Simulation summary

ωB97M-V//ωB97X-D3(BJ) run on gaseous LaH(tBu), name: (tert-butyl)hydridolanthanum (remark: not checked against measurements) finished: adiabatic electron affinity (AEA) = 0.70 eV
ωB97M-V//ωB97X-D3(BJ) run on gaseous Hf(iPr)(NMe2)2, name: bis(dimethylamido)(isopropyl)hafnium (remark: not checked against measurements) finished: adiabatic electron affinity (AEA) = 0.20 eV
CCSD(T)//ωB97X-D3(BJ) run on gaseous TiF3(NH3), name: amminetrifluorotitanium (remark: not checked against measurements; a ground state's spin is unsure; this method's vertical and adiabatic electronic energies are in an impossible order, so at least one is poor) finished: adiabatic electron affinity EA_ad (anion fragments into a weakly bound complex) = 0.14 eV
ωB97M-V//ωB97X-D3(BJ) run on gaseous CrCp(CO), name: carbonyl(cyclopentadienyl)chromium (remark: not checked against measurements; spin-contaminated; a structure keeps a stray imaginary mode) finished: adiabatic electron affinity (AEA) = 0.27 eV
ωB97M-V//ωB97X-D3(BJ) run on gaseous As(OH)(OiPr), name: hydroxo(isopropoxo)arsenic (remark: not checked against measurements) finished: adiabatic electron affinity (AEA) = 0.91 eV
ωB97M-V//ωB97X-D3(BJ) run on gaseous Cr(CO)5(NCMe), name: (acetonitrile)pentacarbonylchromium (remark: not checked against measurements; the ion may have a lower form) finished: adiabatic electron affinity EA_ad (anion fragments into a weakly bound complex) = 1.04 eV
ωB97M-V//ωB97X-D3(BJ) run on gaseous Si(OMe)3(Me-amd), name: (N,N'-dimethylacetamidinato)trimethoxysilane (remark: not checked against measurements; the ion is at best metastable; a dipole-bound anion wouldn't show in this basis) finished: adiabatic electron affinity (AEA) = -0.59 eV